Computed values

Ag3Sn2 (space group C2/m)
functional: r²SCAN
Sn-site bond length averaged over the 13 nearest neighbours: 3.246 Å